Formula	System	Method	Energy of the transition state relative to the gas-phase reactant [eV]
CO loss from Rh(CH2CHCH2)(CO)2* to give Rh(CH2CHCH2)(CO)* and CO* on Rh(211) with a pre-existing adlayer of 7.5 CO per nm²	1.07 nm² of surface per periodic cell	RPBE//rev-vdW-DF2	1.60